Within LAK on r2SCAN geometries, a Zn atom (bonded to 4 O; 2.75 Å from the defect) at interstitial H (charge -1; as a hydroxyl; nearest metals Ga at 2.4 Å, Ga at 2.5 Å, Zn at 2.8 Å, Ga at 2.9 Å and Ga at 3.0 Å) in gallium zinc oxide (amorphous, 5 Ga per 1 Zn) (remark: such values missed their lab check; a learned potential made the glass; metals trap two of the electrons; includes a lasting rearrangement of the glass; the sign means little, as η is near 1) is found to have a nuclear quadrupole coupling constant C_Q of ⁶⁷Zn of -14.4 MHz.

An H atom (neighbours Zn at 1.75 Å (which has 2 O), In at 1.90 Å (3 O); nearest O at 2.53 and 2.93 Å) at an O vacancy holding one H (charge 0; as H on metal; the missing O was bonded to 2 In, 1 Ga and 1 Zn; nearest metals Zn at 1.7 Å, Ga at 1.9 Å, In at 2.3 Å, In at 2.6 Å and In at 3.9 Å) in amorphous InGaZnO4 of low density (5.24 g/cm³) was studied in HSE06 on r2SCAN geometries (remark: not checked against measurements; a learned potential made the glass; this form is never the stable one in HSE06), where its isotropic hyperfine constant A_iso of ¹H equals 113 MHz, its principal ¹H hyperfine coupling constant of least magnitude equals 106 MHz, its ¹H hyperfine coupling tensor principal component (intermediate in magnitude) equals 106 MHz and its principal value of A(¹H) with the largest magnitude equals 127 MHz.

A Ga atom (bonded to 4 O; 3.49 Å from the defect) at an O vacancy holding two H (charge 0; as two H on metals; the missing O was bonded to 3 Ga; nearest metals Ga at 1.6 Å, Ga at 2.0 Å, Ga at 2.1 Å, Ga at 3.0 Å and Ga at 3.6 Å) in amorphous Ga2O3 was studied in DFT (r2SCAN) (remark: such values missed their lab check; a learned potential made the glass), where its C_Q (e²qQ/h) of ⁷¹Ga equals 9.4 MHz and its EFG asymmetry parameter η equals 0.53.

Within PBEsol on r2SCAN geometries, vacancy-mediated migration of lanthanum in MoC (molybdenum monocarbide) [P-6m2] (on Mo's site, paired with a vacancy of Mo, rich limits set by the pure elements or spontaneous vacancies, ignoring other compounds) (remark: the same calculation in r2SCAN missed its lab check; diffusion in real samples may be far faster) is found to have an Ea for diffusion, equilibrium cv, Mo-rich of 8.05 eV and an Ea for diffusion, equilibrium cv, C-rich of 7.60 eV.

An In atom (bonded to 4 O; 3.57 Å from the defect) at an O vacancy with one H 2.5 Å away (charge -1; as H on metal; the missing O was bonded to 3 In; the metals nearest to the vacant site are In at 1.6 Å, In at 1.9 Å, In at 2.2 Å, Ga at 3.2 Å and In at 3.5 Å) in indium gallium oxide (amorphous, 1 In per 1 Ga) was studied in HSE06 on r2SCAN geometries (remark: such values missed their lab check, which had only other elements; a learned potential made the glass; metals trap two of the electrons, and in HSE06 such forms are almost never as stable as charge +1; the sign means little, as η is near 1), where its ¹¹⁵In NQCC (C_Q) equals -307 MHz.

Within LAK with a full core hole on r2SCAN geometries, the O atom (of those within 4 Å) whose 1s level changes most at an O vacancy (charge 0) in amorphous In-Ga oxide (In:Ga = 1:2) (remark: such values missed their lab check; a learned potential made the glass; some sites may ionize in a larger cell; some sites include a lasting rearrangement of the glass) is found to have a defect-induced shift of the O K-edge XANES centroid for the same atom (mean of 33 sites) of -0.05 eV, an O K-edge absorption centroid shift relative to the same atom without the defect, minimum over 33 sites of -0.53 eV, a ΔE_centroid (O K-edge XAS, same atom with defect minus without, max over 33 sites) of 0.44 eV, a 1σ dispersion of the change in X-ray absorption centroid position at the oxygen K edge over 33 sites of 0.24 eV, a per-atom defect-induced shift of the O K-edge centroid, averaged over the 4 O sites coordinated by 3 Ga of -0.05 eV and a mean O K-edge XAS centroid shift for the 9 sites bonded to 2 In and 1 Ga, relative to the same atom in the defect-free structure of 0.08 eV.

Within harmonic transition-state theory on rev-vdW-DF2, Si2H6(ads) → SiH3SiH2(ads) + H(ads) on WSi2(112) (tetragonal, Si termination, Cl precoverage 8.0 nm⁻²) (1.24 nm² cell) (remark: this method missed its lab check on clean surfaces' barriers; the layer has a lower arrangement that the search missed; the saddle has no imaginary mode on a rigid slab; the surface itself rearranges; may include a further rebuilding of the surface; any barrier to entering the layer is left out) is found to have a log10 of the unblocked reaction probability per gas-surface encounter at 300 °C (no blocking by the layer) of -7.0.

arsenic vacancy near the HfO2/GaAs(110) interface (3.1 Å into the GaAs from interface 1, the upper (110) face of GaAs against HfO2, at a site bonded to 4 Ga, Fermi level at the VBM of GaAs, against grey As) was studied in hybrid DFT (HSE06) (remark: one site in one model; the defect moves or rebonds away from this site; not converged with the cell's size; not checked against measurements), where its E_f (q = -3) equals 5.12 eV.

Within DFT (r2SCAN), a Zn atom (bonded to 4 O; 2.54 Å from the defect) at interstitial H (charge -1; as a hydroxyl; nearest metals Ga at 2.5 Å, Zn at 2.5 Å, In at 3.0 Å, In at 3.0 Å and Ga at 3.0 Å) in amorphous In-Ga-Zn-O (In:Ga:Zn = 1:3:6) (remark: such values missed their lab check; a learned potential made the glass; it may ionize in a larger cell; metals trap two of the electrons, and in HSE06 such forms are almost never as stable as charge +1) is found to have a nuclear quadrupole coupling constant C_Q of ⁶⁷Zn of -22.9 MHz and an EFG asymmetry parameter η of 0.69.

Within optB86b-vdW on r2SCAN geometries, vacancy-mediated migration of germanium in TaN (tantalum nitride) [P-62m] (on Ta's site, paired with a vacancy of Ta, rich limits set by the pure elements or spontaneous vacancies, ignoring other compounds) (remark: the same calculation in r2SCAN missed its lab check; may not be converged with the cell's size; a structure wasn't relaxed in its final electronic state; diffusion in real samples may be far faster) is found to have an Ea for diffusion, equilibrium cv, Ta-rich of 7.22 eV and an Ea for diffusion, equilibrium cv, N-rich of 4.54 eV.

the reactant complex of the gas-phase oxidative addition Ir(Me-amd)(CO) + CH3OH → IrH(Me-amd)(CH3O)(CO) (singlet; Me-amd: N,N'-dimethylacetamidinate) was studied in ωB97M-V//ωB97X-D3(BJ) (remark: not checked against measurements), where its relative enthalpy ΔH at 298 K (isolated reactants taken as zero) equals -113.0 kJ/mol.

the reaction SiH3N(CH3)2* → N(CH3)2* + SiH3* on Si-terminated PtSi(011) (axes b < a < c) precovered with 6.3 Cl per nm² (1.58 nm² cell) was studied in harmonic transition-state theory on RPBE//rev-vdW-DF2 (remark: the surface itself rearranges; may be too fast, as any rise to the separated fragments isn't counted), where its log10 of the unblocked reaction probability per gas-surface encounter at 300 °C (no blocking by the layer) equals -30.0.

monoclinic (P21/c) HfO2 with S on 6.25% of the anion sites (stress-free, Hf32O60S4 cell) was studied in hybrid DFT (HSE06), where its mean static k value at fixed strain equals 19.2, its smallest principal component of the clamped static dielectric tensor equals 16.7, its intermediate principal static κ at fixed strain equals 19.6 and its largest principal static dielectric constant at fixed strain equals 21.2.

Within r2SCAN ΔSCF, an O atom (bonded to 1 Si at 1.58 Å and 1 La at 2.25 Å with an angle of 110°; bonded to the added La; 3.5 Å into the amorphous SiO2 from the electrode's outer plane) at La on Si's site (2.8 Å into the amorphous SiO2 from the electrode's outer plane) in a stack of a-SiO2 between two Ru(0001) contacts (1.1 extra O/nm²) (remark: atoms' shifts narrowly missed their lab check; one small model of the interface; the oxide's binding energies are probably too high) is found to have an O 1s CEBE (zero at EF, scale calibrated to one measured line) of 530.14 eV.

Within HSE06-D3(BJ)//r2SCAN+rVV10 with a ωB97M-V cluster correction, the reaction O-Sn(NMe2)3* + H2S → O-Sn(NMe2)2(SH)* + HNMe2 (co-reactant's ligand exchange; following O-H* + Sn(NMe2)4 → O-Sn(NMe2)3* + HNMe2; the grafted Sn is bonded to one O of the surface) on α-cristobalite SiO2(101) with 4.9 single silanols per nm² (1.63 nm² cell) (remark: r2SCAN+rVV10 missed its lab check on barriers) is found to have an activation energy from an intermediate of 0.25 eV, an energy of the activated complex with the isolated reactants taken as zero of -0.29 eV, a reverse activation barrier, highest minimum-to-saddle-point rise of 0.36 eV and an overall barrier Eb (biggest climb from any state to a downstream state, up to and including desorption) of 0.25 eV.

Copper replacing boron in cubic boron nitride (net spin 3 μB at charge +1 and 2 μB at charge 0) was studied in r2SCAN + one-dimensional multiphonon theory with HSE06 coupling (remark: such values missed their lab check badly, and real capture can be far faster), where its σp(T = 300 K) for direct multiphonon capture of a hole at a defect of charge 0 equals 3.2e-15 cm².